HSE06 ΔSCF on r2SCAN+rVV10 geometries run on amorphous SiO2 with 4.1 OH per nm², C atom (in a molecule with no bond to the surface; bonded to 3 H and C) of intact adsorbed BuNH2, coverage 0.69 per nm² (remark: not checked against measurements; one small patch, and a learned potential made the glass; the surface is metastable, as it has a lower form) finished: core-level C 1s binding-energy shift (relative to C bonded to 3 H and C in gaseous BuNH2) = -1.09 eV